{"formula": "interstitial H near the interface of amorphous La2O3 on amorphous HfO2", "case": "5.3 Å into the amorphous La2O3 from interface 2, bonded to 1 La + 1 O at charge +1, bonded to 3 La at charge -1", "xc": "HSE06", "remark": "one site in one model; the H stays a proton, with its electrons on the stack's own atoms; this method missed its lab check", "one third of the trace of the 139La hyperfine tensor A, atom with the most spin, charge state 0 [MHz]": 429.6}